Calculated properties

crystal	space group	system	method	remark	surface energy [J/m2]
Mn3InC(3 1 0) surface	Pm-3m, No. 221	-	r2SCAN meta-GGA	-	1.60
Ni2SbAsO6(1 0 -1) surface	P-1, No. 2	-	r2SCAN+U+rVV10	-	1.05
CsK2(11-21) surface	P6_3/mmc, No. 194	-	r2SCAN+rVV10	-	0.13
Ta11RuSi24	C2	(11-2) surface	r2SCAN meta-GGA	-	2.02
PbTe2(02-21) surface	P-3m1, No. 164	-	r2SCAN+rVV10	perhaps lowered by a distortion	0.13
YGaGe(10-12) surface	P6_3/mmc, No. 194	-	r2SCAN meta-GGA	-	0.74
GdScO3	P63cm	(21-30) surface	r2SCAN meta-GGA	-	1.20
TlAuBr4(1 1 -2) surface	C2/c, No. 15	-	r2SCAN+rVV10	may be polar	0.26
Ag2MgSiSe3S(0 0 1) surface	Cm, No. 8	another termination	r2SCAN meta-GGA	may be polar	1.02
Ag2MgGeO4(1 1 2) surface	I-4, No. 82	-	r2SCAN meta-GGA	-	0.89
Ca3Cu2Pb2As4(0001) surface	P-3m1, No. 164	-	r2SCAN meta-GGA	-	0.08
sulvanite-type Cu3TaS4(3 1 1) surface	-	-	r2SCAN meta-GGA	may be polar	0.68